{"formula": "Tl2BeCl4", "sg": "P2_1/m", "xc": "r2SCAN+rVV10", "density [g/cm^3]": 5.11, "formation energy ΔEcp relative to the most competing phases [meV atom⁻¹]": -9, "cohesion energy [eV atom⁻¹]": 3.43}